With r2SCAN meta-GGA, we obtain for SrMg₃In₄ (P4/mmm) an unscreened plasma energy of the conduction electrons of 6.65 eV, a minimum unscreened plasma energy over polarizations of 6.13 eV, a position of the lowest plasmon resonance of 11.13 eV, a Q_LSP (−ε′/ε″) at 633 nm of 1.5, an αs (opaque sample) of 19 % and a daylight transmittance of a 10 nm film of 26 %. With HSE06 hybrid DFT, we obtain for Li₃RhPa₂Se₆ (C2/m) a theoretical direct band gap of 0.39 eV.